PBE0 run on CuGa2LiS4 in C2 finished: calculated band gap E_g = 3.7 eV
HSE06 hybrid DFT run on Cs2F6Hf in P-3m1 finished: calculated band gap E_g = 9.7 eV
TPSS run on HfZrCN in P2/m, P2/m order with 67% unlike pairs finished: calculated band gap E_g = 0.0 eV
DFT (PBEsol) run on As2Nb4O in P-6m2, keeping the Nb4P2O lattice finished: calculated band gap E_g = 0.0 eV
DFT (PBEsol) run on CoHfNiY in Pmc21, ε_[100] = +1.6%, uniaxial finished: calculated band gap E_g = 0.0 eV
rVV10 run on CPbSiTe in R3m (remark: doubtful: the gap is so narrow that the bands may be crossed or inverted) finished: calculated band gap E_g = 0.1 eV
HSE06 hybrid DFT run on Mn2O7P2 in P21/c (remark: not the ground state) finished: calculated band gap E_g = 4.6 eV
HSE03 run on Bi2SSeTe, 2D form finished: calculated band gap E_g = 1.6 eV
DFT (PBE) run on Ba2O9SrTi3 in P4/mmm, ε_[001] = +0.5%, uniaxial finished: calculated band gap E_g = 1.8 eV
HSE06@PBE run on Mg3GeO4 in Cm finished: calculated band gap E_g = 2.9 eV
DFT (PBEsol) run on O6RbRu2Sc in I-42m, keeping the KScRu2O6 lattice finished: calculated band gap E_g = 0.0 eV
DFT (PBEsol) run on Nb2Se8TiV in C2/m finished: calculated band gap E_g = 0.0 eV